Simulation summary

bare bixbyite Y2O3(111), recoil ejection of O from the surface, 10.19 eV O recoil perpendicular to and away from the surface, outermost site, 3 O–Y surface bonds, cell area 1.94 nm², 0 K, one run by r2SCAN molecular dynamics -> O restoring force (t = 4.94 fs) 3.76 eV/Å, O restoring force (t = 10.41 fs) 4.95 eV/Å, O restoring force (t = 15.8 fs) 4.51 eV/Å, O restoring force (t = 23.86 fs) 2.34 eV/Å, O restoring force (t = 33.86 fs) 0.93 eV/Å, O restoring force (t = 43.33 fs) 0.65 eV/Å
ruthenium (10-10) (clean starting surface, added oxygen coverage 2.2 nm⁻²), recoil ejection of O from the surface, 6.315 eV O recoil perpendicular to and away from the surface, outermost site, 3 O–Ru surface bonds, cell area 0.92 nm², 0 K, one run by r2SCAN molecular dynamics -> O restoring force (t = 6.38 fs) 4.32 eV/Å, O restoring force (t = 14.24 fs) 3.05 eV/Å, O restoring force (t = 24.53 fs) 1.80 eV/Å, O restoring force (t = 37.46 fs) 1.07 eV/Å, O restoring force (t = 55.93 fs) 0.50 eV/Å, O restoring force (t = 76.79 fs) 0.21 eV/Å